[PBEsol] TaRu3Ge2, (101) film, about 11 Å thick (on the ordered crystal's own axes), with Pd for the outermost Ru: calculated band gap = 0.00 eV
[EV93] Nb2W2O11 (niobium tungsten oxide) (R-3m): mean electron mass = 0.73 electron masses
[HSE06] Ti3Ru2Sn3 (P-62m), (10-10) surface, 12.6 Å film: density of states within about 0.2 eV of the Fermi level = 0.489 states/eV per atom
[HSE06] VWIrRh5 intermetallic (Amm2): calculated band gap = 0.00 eV